Computed values

Q: What does rev-vdW-DF2//r2SCAN+rVV10 give for the reaction butanal → C4H7O* + H* (as an enolate) on amorphous Al2O3 surface with an OH density of 7.2 nm⁻² (1.11 nm² cell) (remark: not checked against measurements; one patch of a glass that a learned potential made; the slab has a lower form)?
A: The reaction energy before product desorption, relative to the separated reactants, with the surface annealed is -0.21 eV.

Q: What does r2SCAN+rVV10//rev-vdW-DF2 give for the elementary step Zn(C2H5)(acac)* → Zn(C2H5)* + acac* over the Rh(111) slab (acac: acetylacetonate) (remark: this method puts whole depositions too far uphill; the slab's lower magnetic state isn't used)?
A: The surface reaction energy ΔE, each adsorbate in its own cell is 0.21 eV.

Q: What does optB88-vdW//rev-vdW-DF2 give for CHCHCHCHCH(ads) → CHCHCHCH(ads) + CH(ads) on hexagonal MoSi2(10-11) (Si termination) (remark: not checked against measurements)?
A: The surface reaction energy ΔE, each adsorbate in its own cell is 0.08 eV.

Task: estimate the RPBE//rev-vdW-DF2 result for the fragmentation of surface-bound Al(iPr-amd)(CH3)2 into Al(CH3)2 and iPr-amd adsorbates on the (110) face of CoAl (Al/Co-terminated) (iPr-amd: N,N'-diisopropylacetamidinate) (remark: this method puts whole depositions too far uphill).
Answer: surface reaction energy ΔE, each adsorbate in its own cell -0.31 eV

Task: estimate the r2SCAN+rVV10 result for the reaction MoCp2H2 → MoH(C5H5)2* + H* (MoCp2H2 = bis(cyclopentadienyl)dihydridomolybdenum) at a full inhibitor layer of aniline (bound by aniline → C6H6N* + ½ H2; 2.0 per nm²) on clean tungsten (110) surface (1.48 nm² cell) (remark: not checked against measurements; a spectator ligand has slipped on or left its metal).
Answer: reaction energy with the products still adsorbed, referenced to the separated reactants -1.53 eV

Task: estimate the rev-vdW-DF2 result for the reaction NiCp(NO)* → Ni(Cp)* + NO* on Ni-terminated δ-Ni2Si(100) (axes b < a < c) (remark: this method puts whole depositions too far uphill).
Answer: surface reaction energy ΔE, each adsorbate in its own cell 0.00 eV

Q: What does HSE06-D3(BJ)//r2SCAN+rVV10 give for the reaction O-H* + MoO2Cl2 → O-MoO2Cl* + HCl at a full inhibitor layer of 3-hexyne (bound by hexyne + H* → C6H11*; 2.7 per nm²), less one molecule per cell, on amorphous TiO2 surface with an OH density of 4.1 nm⁻² (1.46 nm² cell) (remark: not checked against measurements; one patch of a glass that a learned potential made)?
A: The reaction energy with the products still adsorbed, referenced to the separated reactants is -1.10 eV.

Q: What does rev-vdW-DF2 give for the reaction CCHCH2CCCHCHC* → CCHCHCCCH2CC* + H* on Ir(211) (remark: not checked against measurements)?
A: The surface reaction energy ΔE, each adsorbate in its own cell is 0.15 eV.

Task: estimate the rev-vdW-DF2 result for PFO* dissociation to PF* + O* at the (110) surface of molybdenum (remark: not checked against measurements).
Answer: surface reaction energy ΔE, each adsorbate in its own cell -1.46 eV

Task: estimate the rev-vdW-DF2 result for loss of one N atom from adsorbed CCN to the surface, forming C2* and N*, on Si-terminated TaSi2(10-12) (remark: not checked against measurements; the surface itself rearranges).
Answer: surface reaction energy ΔE, each adsorbate in its own cell -0.33 eV

Q: What does rev-vdW-DF2 give for the reaction Al(CH3)ClF* → AlClF* + CH3* on Al-terminated RuAl(100) (remark: this method puts whole depositions too far uphill)?
A: The surface reaction energy ΔE, each adsorbate in its own cell is 0.73 eV.

Task: estimate the RPBE//rev-vdW-DF2 result for the reaction ring-C6* → chain-C6* on Al-terminated θ-CuAl2(001) (chain-C6: a chain of bare carbon atoms, ring-C6: a ring of bare carbon atoms) (remark: not checked against measurements; the surface itself rearranges).
Answer: surface reaction energy ΔE, each adsorbate in its own cell -1.22 eV